Ba8SbP3 (Amm2) by HSE06 (remark: doubtful: the cell and its end members may not have kept one structure) → ΔH_mix relative to Ba2Sb (I4/mmm) and Ba2P (I4/mmm) 16.66 meV per atom
Ba8Sb3P (Amm2) by r2SCAN+SOC (remark: doubtful: the cell and its end members may not have kept one structure) → ΔH_mix relative to Ba2Sb (I4/mmm) and Ba2P (I4/mmm) 14.62 meV per atom